Calculated properties

Compound & Space group & System & Theory & Remark & Result \\
\hline
AlFe8Ti3 & P3m1 & - & DFT-PBEsol & - & density of electronic states g(E) within roughly 0.4 eV on either side of the Fermi level 1.171 states/eV per atom; spin polarization near the Fermi level -6.00 %; maximum spin magnetic moment on a single atom 1.177 Bohr magnetons \\
Hf2CSn & R-3m & - & optB88-vdW & - & density of electronic states g(E) within roughly 0.4 eV on either side of the Fermi level 0.447 states/eV per atom \\
Al4Mo & Cm & Ni incorporated on the Al sublattice (site 2 of 7), sublattice concentration 1/24 & DFT-r2SCAN & - & density of electronic states g(E) within roughly 0.4 eV on either side of the Fermi level 0.431 states/eV per atom \\
WMo4N5 & P-6m2 & C substituting for N (site 3 of 3), 1 in 20 & DFT (LDA) & - & density of electronic states g(E) within roughly 0.4 eV on either side of the Fermi level 0.539 states/eV per atom \\
In3Pt2RhLa3 & P31m & - & SOGGA & - & density of electronic states g(E) within roughly 0.4 eV on either side of the Fermi level 0.716 states/eV per atom \\
Ba4SrIn6 & P-6m2 & - & DFT-r2SCAN & - & density of electronic states g(E) within roughly 0.4 eV on either side of the Fermi level 0.651 states/eV per atom \\
Ru2SrBGe2 & P4/mmm & - & revTPSS & - & density of electronic states g(E) within roughly 0.4 eV on either side of the Fermi level 0.400 states/eV per atom \\
bcc W & - & substitutional Sn atom, sublattice concentration 1/54 & MS0 & doubtful & density of electronic states g(E) within roughly 0.4 eV on either side of the Fermi level 0.518 states/eV per atom \\
NaCu4S4 & P-3m1 & Cl substituting for S (next to 3 Cu and 1 S), 6.25% Cl & DFT-PBEsol & - & density of electronic states g(E) within roughly 0.4 eV on either side of the Fermi level 0.359 states/eV per atom \\
Mo3Co2N & P4132 & neutral Mo vacancy, 24-atom cell & DFT-PBEsol & - & density of electronic states g(E) within roughly 0.4 eV on either side of the Fermi level 0.994 states/eV per atom; spin polarization near the Fermi level -25.65 %; total magnetic moment per cell 7.314 Bohr magnetons; maximum spin magnetic moment on a single atom 1.252 Bohr magnetons \\
W2Mo7Pt3 & Pm & neutral Pt-on-W antisite, 24-atom cell & DFT-HSE06 & - & density of electronic states g(E) within roughly 0.4 eV on either side of the Fermi level 0.594 states/eV per atom \\
HfSbTe & C2/m & neutral Hf vacancy, 30-atom cell & DFT-HSE06 & - & density of electronic states g(E) within roughly 0.4 eV on either side of the Fermi level 0.262 states/eV per atom \\
Al2CuPt2 & P4/mbm & Ir incorporated on the Pt sublattice, sublattice concentration 1/12 & DFT-r2SCAN & - & density of electronic states g(E) within roughly 0.4 eV on either side of the Fermi level 0.227 states/eV per atom \\
Ni3Si & P63/mmc & Al incorporated on the Ni sublattice, sublattice concentration 1/18 & DFT-HSE06 & - & density of electronic states g(E) within roughly 0.4 eV on either side of the Fermi level 0.328 states/eV per atom \\
In3Au13 & P-6m2 & - & DFT (LDA) & doubtful & density of electronic states g(E) within roughly 0.4 eV on either side of the Fermi level 0.283 states/eV per atom \\
AlPt2Mg & I4/mmm & neutral Al vacancy, 32-atom supercell & TM & - & density of electronic states g(E) within roughly 0.4 eV on either side of the Fermi level 0.219 states/eV per atom \\
D03 AlFe3 & - & Ta incorporated on the Fe sublattice (next to 8 Fe), sublattice concentration 1/24 & DFT-PBEsol & - & density of electronic states g(E) within roughly 0.4 eV on either side of the Fermi level 1.052 states/eV per atom; spin polarization near the Fermi level -12.10 %; total magnetic moment per cell 39.31 Bohr magnetons; maximum spin magnetic moment on a single atom 2.385 Bohr magnetons \\
Cr4TaTi & F-43m & Nb incorporated on the Ti sublattice, sublattice concentration 1/4 & HSEsol & - & density of electronic states g(E) within roughly 0.4 eV on either side of the Fermi level 0.442 states/eV per atom \\
purple plague (Al2Au) & - & Cd incorporated on the Al sublattice, sublattice concentration 1/16 & TM & - & density of electronic states g(E) within roughly 0.4 eV on either side of the Fermi level 0.302 states/eV per atom \\
1T-NbS2 & P-3m1 & C substituting for S, 5.56% C & GFN1-xTB (tight binding) & doubtful: it relaxed to a cell whose proportions differ from the given one's by over 8% & density of electronic states g(E) within roughly 0.4 eV on either side of the Fermi level 0.860 states/eV per atom \\
Mo3WGe5Si3 & P4mm & neutral W vacancy, 48-atom supercell & r2SCAN-L & - & density of electronic states g(E) within roughly 0.4 eV on either side of the Fermi level 0.231 states/eV per atom \\
Al2CuAgTa2 & Pm & Nb incorporated on the Ta sublattice (next to 2 Ag, 7 Al, 3 Cu and 4 Ta), sublattice concentration 1/12 & DFT-HSE06 & doubtful: the average over energy may be far from the value at the Fermi level itself, and can even change the other way & density of electronic states g(E) within roughly 0.4 eV on either side of the Fermi level 0.407 states/eV per atom \\
Ca3ScNBi2 & Immm & - & DFT-r2SCAN & - & density of electronic states g(E) within roughly 0.4 eV on either side of the Fermi level 0.052 states/eV per atom \\
SnAg2 & P-62m & - & DFT (LDA) & - & density of electronic states g(E) within roughly 0.4 eV on either side of the Fermi level 0.311 states/eV per atom \\
NiMoSrP2 & I-4m2 & neutral Sr vacancy, 25-atom supercell & rev-vdW-DF2 & - & density of electronic states g(E) within roughly 0.4 eV on either side of the Fermi level 0.535 states/eV per atom \\
Pd3Pt4Sb & C2/m & Pb incorporated on the Sb sublattice, sublattice concentration 1/4 & optB88-vdW & doubtful: the k-mesh, or the interpolation on it, may be too coarse & density of electronic states g(E) within roughly 0.4 eV on either side of the Fermi level 1.028 states/eV per atom \\
GaPd14Cr & P4/mmm & - & DFT-r2SCAN & - & density of electronic states g(E) within roughly 0.4 eV on either side of the Fermi level 1.181 states/eV per atom; spin polarization near the Fermi level 21.76 %; maximum spin magnetic moment on a single atom 3.406 Bohr magnetons \\
In3Pt2Y2 & C2/m & - & DFT-r2SCAN & - & density of electronic states g(E) within roughly 0.4 eV on either side of the Fermi level 0.574 states/eV per atom \\
Sr2MgIn3Al4 & P-4m2 & Sn substituting for Al (site 1 of 3), 1 in 16 & DFT-r2SCAN & - & density of electronic states g(E) within roughly 0.4 eV on either side of the Fermi level 0.253 states/eV per atom \\
C49 HfSi2 & Cmcm & Ga incorporated on the Si sublattice (next to 6 Hf and 2 Si), Ga doping level: 12.5% & DFT-HSE06 & - & density of electronic states g(E) within roughly 0.4 eV on either side of the Fermi level 0.140 states/eV per atom \\
Ni2IrHfGe2 & P4mm & - & r2SCAN+rVV10 & - & density of electronic states g(E) within roughly 0.4 eV on either side of the Fermi level 0.699 states/eV per atom \\
ZnNiPt2 & P4/mmm & Ag incorporated on the Ni sublattice, sublattice concentration 1/8 & DFT-r2SCAN & - & density of electronic states g(E) within roughly 0.4 eV on either side of the Fermi level 0.624 states/eV per atom; spin polarization near the Fermi level -42.04 %; total magnetic moment per cell 8.934 Bohr magnetons; maximum spin magnetic moment on a single atom 0.960 Bohr magnetons \\